DFT results

According to PET-OMat-S (machine-learned potential), Ni2Pt3Co3 (space group Immm, No. 71) has a K0 of 157 GPa.
At the r²SCAN level, the (010) surface of Ca2O2Cl3 (space group C2/m) (8.0 Å film) shows an E_surf of 0.41 J m⁻².
According to HLE17, LaCaO4 (space group Cm, No. 8) has a calculated electronic band gap of 0.00 eV.
At the r²SCAN+D3(BJ) level, K2CdPbO4 (space group P2/m) (remark: doubtful: it includes the strain energy of another functional's geometry) shows a ΔHf of -1.44 eV per atom.